DFT results

Task: estimate the r2SCAN+rVV10 result for orthoferrosilite (FeSiO3).
Answer: calculated VBM–CBM gap 0.9 eV

Task: estimate the HSE06+D3 result for fergusonite LaNbO4 (space group C2/c) (remark: of the electrons alone, at long wavelengths).
Answer: refractive index (RI) 2.06 and birefringence magnitude 0.0958
As measured, LaNbO4 (C2/c) has a refractive index of 2.2 (at 589 nm, greatest principal value).